Computed values

Within r2SCAN on r2SCAN+rVV10 geometries, a surface O atom (bonded to 2 Si, and to Hf of the adsorbate; 1.5 Å below the adsorbate-free surface's top heavy atom; one of 2 alike) beside intact adsorbed HfI4 on CH3-terminated amorphous SiO2 (4.1 Si-CH3 nm⁻²) (at a coverage of 0.69/nm²) (remark: one small patch, and a learned potential made the glass; at best metastable, as a reacted form is lower) is found to have a ground-state Bader charge of O of -1.62 e, an atoms-in-molecules (AIM) charge on O with the core vacancy present and its charge counted of -0.94 e and a range of initial-state O 1s core-level shifts among like atoms (max − min) of 0.24 eV.